(101) surface of α-cristobalite SiO2 with NH2 at a coverage of 4.9 nm⁻², C atom (in C3H9Si; bonded to 3 H and Si; one of 3 alike) of the adsorbed product of the step N-H* + SiMe3(NMe2) → N-SiMe3* + HNMe2, surface coverage 0.61 nm⁻² by r2SCAN ΔSCF on r2SCAN+rVV10 geometries (remark: its lab check passed, but had no case like this; one of several forms of this termination; the surface is metastable, as it has a lower form; the product may have lower forms) => BE(C 1s) relative to E_vac of the surface prior to adsorption (single-line experimental calibration) 288.59 eV
clean (0001) surface of ruthenium, C atom (in C6H13S; bonded to 2 H and 2 C; one of 4 alike) of reacted HexSH (split into C6H13S (on Ru) and H (on Ru)), surface coverage 0.99 nm⁻² by RPBE ΔSCF on r2SCAN+rVV10 geometries (remark: its lab check passed, but had no case like this; other products may be lower) => binding energy Eb of the carbon 1s level with respect to the Fermi energy after calibration to one experimental line 284.31 eV